Calculated properties

Formula & Symmetry & Functional & Result \\
\hline
ZrZnGa & Pnma & DFT (r2SCAN) & ρ × λ (worst axis) 32.2 ×10⁻¹⁶ Ω m² \\
Mg3Rh5B2 & P4/mbm & DFT (r2SCAN) & n(Rh 4d) per atom summed over filled states 8.5; occupied Rh 4d band center relative to the Fermi level -2.58 eV; n(B 2p) per atom summed over filled states 2.4; occupied B 2p band center relative to the Fermi level -4.51 eV \\